Mo2DyCsO8(1 0 1) slab [P2/c], terminated by O over O and 2 O by r²SCAN (remark: 4f levels left out) => energy of filled surface states above the top of the valence band 0.28 eV, average surface stress (fxx + fyy)/2 (positive in tension) 0.4 N/m
monoclinic hafnium(IV) oxide [P21/c], carbon at the oxygen position paired with tantalum at the hafnium position by r²SCAN => metastable (2+/+) CTL above the VBM 2.00 eV, metastable (+/0) CTL above the VBM 1.69 eV, metastable acceptor ionization energy (0/-) 1.92 eV
AuLa4O4I3 [Amm2] by r2SCAN+rVV10 => E_exf 21.3 meV/Å², exfoliation energy 61 meV/atom, work function difference ΔΦ between the two faces of the monolayer 0.29 eV
double perovskite TaAlCa2O6(0 0 1) slab, terminated by Ca2O2 over 2 O, from the bulk band edges by HSE => ionization potential (IP) 5.5 eV
Al14Ca13(1 1 0) slab [C2/m], terminated by half a layer of CaAl2 over Ca by r²SCAN => outward relaxation of surface Al atoms relative to the slab center 0.12 Å, outward relaxation of surface Ca atoms relative to the slab center 0.12 Å
monoclinic zirconium(IV) oxide [P21/c], aluminum at the zirconium position paired with silicon at the zirconium position by r²SCAN => acceptor ionization energy (0/-) 0.43 eV
Ba2PdAs2O8(2 0 -1) slab [C2/m], terminated by Ba over O, from the bulk band edges by r²SCAN => ionization potential (IP) 4.5 eV
MoO3-II [P21/m], interstitial H by HSE => E_ZPL (hole capture, initial charge 0) 2.41 eV, lattice reorganization energy λ (h⁺ capture, initial q = 0) 0.76 eV, free-to-bound emission peak (radiative hole capture, initial q = 0) 1.65 eV, emission FWHM at room temperature for hole capture in charge state 0 0.61 eV
calcium pyroantimonate [Imma], calcium-on-antimony antisite, Wyckoff position 4d (0.25, 0.25, 0.75), growth conditions most favorable for the defect by r2SCAN with HSE06 band edges (remark: further charges may be stable) => formation energy E_f of the defect with charge -1 for a Fermi level at the top of the valence band 7.44 eV, formation energy E_f of the defect with charge -2 for a Fermi level at the top of the valence band 8.17 eV, formation energy E_f of the defect with charge -3 for a Fermi level at the top of the valence band 10.14 eV
NdP5(1 1 0) slab [P21/m], terminated by NdP over P, from the bulk band edges by r²SCAN (remark: 4f levels left out) => electron affinity 4.3 eV
Fe2Zr2Hf3(2 0 -1) slab [C2/m], terminated by 2 Zr over Hf by r²SCAN => WF 3.6 eV
Ti0.25V0.75Al3 [I4/mmm], random alloy by r²SCAN => ΔEf -0.4 eV per atom
In2Cu2Se3S [C2], tin at the indium position, Δμ at the growth limit of lowest defect ΔHf by r2SCAN with HSE06 band edges (remark: further charges may be stable) => defect formation energy at mid-gap 0.24 eV
Ga2InSc(0 0 1) slab [P4/mmm], terminated by 2 Ga over ScIn by r²SCAN => WF 4.6 eV
Sr5Ga6O14 [P21/c], Dy on Sr's site, site 4e at 0.16 0.09 0.47 by r2SCAN with HSE06 band edges => number of unpaired non-4f electrons (q = +1) 0.00, number of unpaired non-4f electrons (q = 0) 1, number of unpaired non-4f electrons (q = -1) 0.00
La3Rh4Ga2Si2 [Immm], (001) surface, ending in La over Ga by r²SCAN => WF 2.7 eV
GeAsSe [Pnna], nitrogen at the selenium position by HSE => zero-phonon line (ZPL) for electron capture at q = 0 1.43 eV, reorganisation energy λ for electron capture by a centre of charge 0 0.37 eV, average vibrational quantum for electron capture by a centre of charge 0 34 meV, lower-bound Huang-Rhys factor for capture of an electron by the defect with charge 0 11.0, classical barrier for nonradiative electron capture in the 0 charge state 0.76 eV, luminescence band maximum for radiative capture of an electron by the defect with charge 0 1.06 eV
MgCaLiSiN3(1 1 -1) slab [C2/m], terminated by CaN over LiMg, from the bulk band edges by r²SCAN => electron affinity -0.3 eV
CaAlSiO4F [C2/c], O vacancy, site 8f at 0.2 0.43 0.91, in the growth that favours it most by r2SCAN with HSE06 band edges (remark: further charges may be stable) => defect formation energy at mid-gap 1.52 eV
MgPdF6 [R-3], (10-11) surface, ending in half a plane of Mg over F, from the bulk band edges by r²SCAN => ionization potential (IP) 10.1 eV
Ca8AsP3I4 [R-3m], oxygen at the iodine position, 9d site (0.5, 0, 0.5), growth conditions most favorable to the defect by r2SCAN+rVV10 with HSE06 band edges (remark: further charges may be stable) => defect formation energy at mid-gap 2.46 eV
α-diterbium trisulfide, vacant terbium site, Wyckoff 4c, x = 0.19, y = 0.25, z = 0.5, in the chemical potential limit that most favors the defect by r2SCAN with HSE06 band edges (remark: further charges may be stable) => defect formation energy at mid-gap 2.04 eV
Sr13Si14O(0 0 1) slab [C2/m], terminated by half a layer of SrO over Si by r²SCAN => outward relaxation of surface Sr atoms relative to the slab center 0.17 Å, outward relaxation of surface O atoms relative to the slab center -0.31 Å
arsenopyrite (iron arsenide sulfide), bromine at the sulfur position, Δμ at the growth limit of lowest defect ΔHf by r2SCAN with HSE06 band edges => formation energy E_f of the defect with charge +1 for a Fermi level at the top of the valence band 1.59 eV, formation energy E_f of the defect with charge 0 for a Fermi level at the top of the valence band 2.31 eV, formation energy E_f of the defect with charge -1 for a Fermi level at the top of the valence band 3.56 eV
Nb3Te3S [P63/m], random alloy by r2SCAN+rVV10 => ΔEf -0.7 eV per atom
ilmenite-type calcium metastannate(10-14) slab, terminated by O over 2 O by r²SCAN => theoretical surface gap 3.03 eV
ordered Sr0.2Ca0.8Se(3 1 -2) slab [C2/m], terminated by SrCa4Se5 over SrCa4Se5, from the bulk band edges by HSE => ionization potential (IP) 5.1 eV
Co7Ge4(10-10) slab [P-6m2], terminated by CoGe2 over Co2Ge2 and, on the other side, terminated by 4 Co over Co2Ge2 by r²SCAN => γ_avg 1.67 J m-2, average isotropic surface stress (positive = tensile) 2.2 N/m
antiperovskite InSc3C(1 1 1) slab, terminated by C over Sc3In by r²SCAN => WF 4.7 eV
Hg2SrO2Cl2 [P21/c], self-trapped electron by r²SCAN (remark: no self-trapped carrier was found) => EST 0.00 eV
ordered Ba0.5Ca0.5Te2 [P4/nbm], iodine at the tellurium position by r2SCAN+rVV10 with HSE06 band edges => unpaired electron count at charge 0 1, unpaired electron count at charge -1 0.00
Hf2.5Sc2.5Ga3 [P63/mcm], random alloy by r²SCAN (remark: The cell didn't keep the structure that is given, since the atoms of one kind of site moved 0.18 Å together, so its values are those of a distorted form) => mixing energy per atom (ΔE_mix) 9.0 meV/atom, interaction parameter of mixing Ω_mix 0.057 eV per shared site, net magnetic spin moment μ_spin 0.00 Bohr magnetons per atom, density 7.94 g cm⁻³, deviation from Vegard's law, (V − V_Vegard)/V_Vegard -0.8 %